First-principles data

- Sc<sub>10</sub>Ge<sub>3</sub>Te<sub>3</sub> [P-62m, No. 189]: DFT (r2SCAN) number of 3d electrons per scandium atom in filled states 2.0, occupied Sc 3d band center relative to the Fermi level -1.79 eV, number of 4s electrons per germanium atom in filled states 1.5, occupied Ge 4s band center relative to the Fermi level -8.85 eV, number of 4p electrons per germanium atom in filled states 3.5, occupied Ge 4p band center relative to the Fermi level -2.51 eV
- orthorhombic Ag3AuTe2 [#72]: r2SCAN+rVV10 number of 4d electrons per silver atom in filled states 9.9, occupied Ag 4d band center relative to the Fermi level -4.03 eV, number of 5d electrons per gold atom in filled states 9.7, occupied Au 5d band center relative to the Fermi level -4.09 eV, number of 5s electrons per tellurium atom in filled states 1.8, occupied Te 5s band center relative to the Fermi level -11.44 eV
- Li<sub>2</sub>Mg<sub>2</sub>MnFe(PO<sub>4</sub>)<sub>4</sub> [P1, No. 1]: r2SCAN+U number of 3d electrons per manganese atom in filled states 4.9, barycentre of the filled part of the Mn 3d band referenced to the valence band edge E<sub>v</sub> -3.33 eV, number of 3d electrons per iron atom in filled states 5.6, barycentre of the filled part of the Fe 3d band referenced to the valence band edge E<sub>v</sub> -6.07 eV, number of 3p electrons per phosphorus atom in filled states 1.0, barycentre of the filled part of the P 3p band referenced to the valence band edge E<sub>v</sub> -5.29 eV
- In<sub>3</sub>Sn<sub>2</sub>GeTe<sub>6</sub> [C2/m, No. 12]: r2SCAN+rVV10 number of 5s electrons per indium atom in filled states 1.5, occupied In 5s band center relative to the Fermi level -4.63 eV, number of 5p electrons per indium atom in filled states 1.6, number of 5s electrons per tin atom in filled states 1.8, occupied Sn 5s band center relative to the Fermi level -6.37 eV, number of 5p electrons per tin atom in filled states 2.0
- Ni5RhPt4 [P4/mmm]: DFT (r2SCAN) number of 3d electrons per nickel atom in filled states 8.7, occupied Ni 3d band center relative to the Fermi level -2.12 eV, number of 4d electrons per rhodium atom in filled states 8.3, occupied Rh 4d band center relative to the Fermi level -2.88 eV, number of 5d electrons per platinum atom in filled states 9.0, occupied Pt 5d band center relative to the Fermi level -3.72 eV
- hexagonal Zr4CuSnC2 [#187]: DFT (r2SCAN) number of 5p electrons per tin atom in filled states 2.8, occupied Sn 5p band center relative to the Fermi level -2.94 eV, number of 2p electrons per carbon atom in filled states 3.3, occupied C 2p band center relative to the Fermi level -3.31 eV
- GdFeO3-type lanthanum titanium trioxide: r2SCAN+U number of 5d electrons per lanthanum atom in filled states 1.2, barycentre of the filled part of the La 5d band referenced to the valence band edge E<sub>v</sub> -5.36 eV, number of 4f electrons per lanthanum atom in filled states 0.2, barycentre of the filled part of the La 4f band referenced to the valence band edge E<sub>v</sub> -4.20 eV, number of 3d electrons per titanium atom in filled states 2.1, barycentre of the filled part of the Ti 3d band referenced to the valence band edge E<sub>v</sub> -3.61 eV
- C<sub>13</sub>H<sub>13</sub>NO<sub>2</sub> [Cc, No. 9]: r2SCAN+rVV10 number of 2p electrons per carbon atom in filled states 2.8, barycentre of the filled part of the C 2p band referenced to the valence band edge E<sub>v</sub> -4.75 eV, number of 1s electrons per hydrogen atom in filled states 0.7, barycentre of the filled part of the H 1s band referenced to the valence band edge E<sub>v</sub> -5.21 eV, number of 2p electrons per oxygen atom in filled states 4.6, barycentre of the filled part of the O 2p band referenced to the valence band edge E<sub>v</sub> -2.95 eV